Calculated properties

An O atom (bonded to 2 In and 1 Zn; 3.38 Å from the defect) at an O vacancy holding one H (charge +1; as H on metal; the missing O was bonded to 2 Ga and 1 Zn; nearest metals Ga at 1.8 Å, Ga at 1.9 Å, Zn at 2.6 Å, Zn at 3.0 Å and Zn at 3.2 Å) in underdense amorphous InGaZnO$_{4}$ of density 5.24 g/cm³ was studied in HSE06 on r2SCAN geometries (remark: such values missed their lab check; a learned potential made the glass), where its ¹⁷O quadrupole coupling constant (C_Q) equals -3.19 MHz.